Calculated properties

When CsRbSiTe2S [C2/m] is calculated with r2SCAN+rVV10, the field gradient Vzz (Cs) is 7.40 ×10²¹ V/m², the field gradient's asymmetry (Cs) is 0.69, the quadrupole coupling size (Cs) is 0.613 MHz, the highest NQR line (Cs) is 0.125 MHz, the field gradient Vzz (Rb) is 3.12 ×10²¹ V/m² and the field gradient's asymmetry (Rb) is 0.25. When Zr<sub>2</sub>MnAl [P4/mmm, #123] is calculated with r²SCAN, the magnetic moment is 0.00 μB/atom. We ran r²SCAN on Ag<sub>2</sub>BiV<sub>3</sub>S<sub>6</sub> [P-62m, #189] and found that its mean Bader basin volume (Ag) is 21.5 Å³, its mean Bader basin volume (Bi) is 28.6 Å³, its mean Bader basin volume (V) is 9.0 Å³ and its mean Bader basin volume (S) is 20.1 Å³. When K2Ce(PO4)2 [I41/amd] is calculated with r²SCAN, the mean Bader basin volume (K) is 21.4 Å³, the mean Bader basin volume (Ce) is 14.9 Å³, the mean Bader basin volume (P) is 2.8 Å³ and the mean Bader basin volume (O) is 16.7 Å³. When RbTl<sub>2</sub>PbBr<sub>5</sub> [Immm, #71] is calculated with r2SCAN+rVV10, the formation energy is -1.13 eV/atom. When ScMnSi [P-62m, #189] is calculated with r²SCAN, the quadrupole coupling size (Mn) is 18.8 MHz and the highest NQR line (Mn) is 5.15 MHz. We ran r²SCAN on TaCoIr [P6<sub>3</sub>/mmc, #194] and found that its mean spins with what they induce (Co) is 0.82 μB. When Zr<sub>2</sub>Mn<sub>3</sub>Si [P6<sub>3</sub>/mmc, #194] is calculated with r²SCAN, the plasma frequency is 1.56 eV, the rms Fermi velocity is 1.61 ×10⁵ m/s, the resistivity times mean free path is 35.7 ×10⁻¹⁶ Ω m², the lowest plasma frequency is 1.38 eV, the highest plasma frequency is 1.85 eV and the resistivity times mean free path along best axis is 26.7 ×10⁻¹⁶ Ω m².